Within ωB97M-V/SMD//B3LYP-D4 with no outer waters, the [FeBr₂(H₂O)₄]⁺ cation in water (octahedral, sextet) is found to have a HOMO energy of -9.789 eV, a LUMO energy (may be a diffuse state) of -2.034 eV, a continuum solvation energy of -388.0 kJ/mol and a dipole moment (about the center of mass) of 19.37 D.